formula & space group & case & functional & remark & result \\
\hline
wurtzite GaN & P63mc & Ge on N's site, net spin 2 μB at charge +3 and 3 μB at charge +2 & HISS & one charge is never the lowest (negative U); the same atoms are lower as another defect; the spin is unsure; a lower electronic state was found; one vibration describes it poorly; such barriers missed their lab check, and real ones can be far lower & classical hole capture barrier at charge +2 from the configuration coordinate diagram 0.20 eV \\
monoclinic HfO2 & P21/c & N on O's site, on the O site with 3 Hf neighbours at a mean 2.08 Å, net spin 0 μB at charge +3 and 1 μB at charge +2, in a metastable form at charge +2 & DFT-r2SCAN & one charge is never the lowest (negative U); a lower electronic state was found; the carrier changes its orbital on the way; one vibration describes it poorly; from an extrapolated curve; such barriers missed their lab check, and real ones can be far lower & classical electron-capture energy barrier from the crossing of the configuration-coordinate curves, initial charge +3 0.00 eV \\
β-Si3N4 & P63/m & Rh on Si's site, net spin 0 μB at charge +1 and 1 μB at charge 0 & DFT-r2SCAN & such barriers missed their lab check, and real ones can be far lower & classical hole capture barrier at charge 0 from the configuration coordinate diagram 0.01 eV; Marcus hole-capture barrier, q = 0 0.00 eV \\
diamond cubic silicon & - & Te_Si-Au_Si pair, total spin moment of 2 μB in the +1 charge state and 1 μB in the 0 charge state & DD-r²SCAN & the spin is unsure; from an extrapolated curve; such barriers missed their lab check, and real ones can be far lower & classical electron-capture energy barrier from the crossing of the configuration-coordinate curves, initial charge +1 0.53 eV; classical hole capture barrier at charge 0 from the configuration coordinate diagram 0.20 eV \\